Simulation summary

r²SCAN+rVV10 on r²SCAN geometries run on an extra Co atom in amorphous CaMgSi2O6, charge +3, Fermi level at mid-gap, mean over cells' lowest sites (remark: not checked against measurements; a learned potential made the glass) finished: solution energy (against bulk Co) = 2.82 eV, solution energy (against a free Co atom) = -2.07 eV
LAK on r²SCAN geometries run on Se-doped GaAs (F-43m, 6.25% of As sites substituted, 1.4×10²¹ cm⁻³), periodic array of neutral dopants, at the undoped r2SCAN lattice, no spin-orbit coupling (remark: not checked against measurements) finished: dopant scattering potential for electrons (rms matrix element times cell volume, between states 1.11 Å⁻¹ apart and 0.41 eV from the band edge) = 41 eV Å³
optB88-vdW//r²SCAN+rVV10 run on clean Ru(0001), reaction Hf(NMe2)4 → C8H23HfN4* + H* (by C-H scission; Hf(NMe2)4 = tetrakis(dimethylamido)hafnium) at a full inhibitor layer of 1,2,4-triazole (bound by triazole → C2H3N3*; 3.8 per nm²), less one molecule per cell,, 1.57 nm² cell (remark: not checked against measurements; an unconfirmed saddle) finished: transition-state energy (relative to the separated reactants) = -0.34 eV, activation barrier (from the adsorbed state) = 0.81 eV, shift of the transition-state energy by the inhibitor (inhibited less uninhibited surface, each at its best site) = 2.39 eV
HSE06 ΔSCF on r²SCAN+rVV10 geometries run on clean (0001) face of Al₂O₃ in the alpha phase, Cl atom (bonded to Zr) of intact adsorbed ZrCl4, coverage 0.73 per nm² (remark: not checked against measurements) finished: core-level Cl 2p3/2 binding-energy shift (relative to Cl bonded to Zr in gaseous ZrCl4) = -2.72 eV
ωB97X-D3(BJ) run on product adduct in the gas-phase ligand-exchange reaction of HfF₄ with Si₂H₆ to give HfHF₃ and SiH₃SiH₂F, singlet finished: Si-F distance (bond that the reaction forms) = 1.68 Å, Si-F Mayer bond order (bond that the reaction forms) = 0.82
r²SCAN+rVV10 run on bilayer of α-In2Se3-type In2S3 (fourfold side down) sliding from AbBcA BcCaB to AbBcA CaAbC stacking, sites lettered from the bottom, anions in capitals (remark: not checked against measurements; rough, as the gap is nearly or fully closed; a layer's own planes slip at some shifts, so it may keep its form only by symmetry) finished: change in the electrostatic potential step (vacuum above minus below) = -3.6 mV, switchable 2D polarization (half the magnitude of the change in the vertical dipole per area) = 0.016 pC/m, interlayer binding energy (in AbBcA CaAbC stacking) = 15.98 meV/Å², peak interlayer shear stress (out of AbBcA CaAbC stacking) = 363 MPa
ωB97M-V/C-PCM//B3LYP-D4 run on hydrolysis of Si(OSiH₃)F₂–OSiH₃ (a cluster mimicking SiO₂) at the Si–O bond promoted by HF(aq), 3 further explicit waters, etchant at 1 mol/L, associative path (remark: this method missed its lab check; the change with temperature is unreliable) finished: log10 of the Eyring rate per bond in s⁻¹ (80 °C, 1 mol/L of etchant) = 0.0
r²SCAN+rVV10 run on amorphous HfO2 with 6.7 OH per nm², C atom (bonded to 3 H and C) of intact adsorbed EtSH, coverage 0.84 per nm² (remark: one small patch, and a learned potential made the glass) finished: bond length C-H = 1.09 Å, bond length C-C = 1.52 Å, height above the adsorbate-free surface's top heavy atom = -0.2 Å
r²SCAN+rVV10 run on rearranged form of bare C54-TiSi2(001), after adsorbing 11.5 H per nm², removal of one surface atom as Ti(g), 1.57 nm² cell (remark: not checked against measurements; a rebuilt layer, which a real surface needn't reach; an upper bound) finished: removal energy (at the easiest site found, with any ligands taken from the surface) = 6.68 eV
r2SCAN meta-GGA run on monoclinic O₂Zr [P2₁/c, #14], arsenic-for-zirconium substitution, in its lowest form at each charge (remark: not checked against measurements) finished: lowest principal value of the elastic dipole (positive if it expands the crystal) (charge +1, Fermi level at the valence band top) = -18.0 eV, middle principal value of the elastic dipole (positive if it expands the crystal) (charge +1, Fermi level at the valence band top) = -5.1 eV, highest principal value of the elastic dipole (positive if it expands the crystal) (charge +1, Fermi level at the valence band top) = 3.7 eV
DFT (PBEsol) run on Ir bulk self-diffusion (remark: the same calculation in r2SCAN missed its lab check) finished: activation energy including any defect formation = 4.71 eV
HSE06 hybrid DFT run on h-BN [P63/mmc], interstitial H, with the pure elements as reservoirs (remark: not checked against measurements) finished: formation energy with Fermi level in mid gap = 1.87 eV, most stable charge with Fermi level in mid gap = 1 e, formation energy with Fermi level at valence band top (charge +1) = -0.89 eV, formation energy with Fermi level at valence band top (charge -1) = 5.27 eV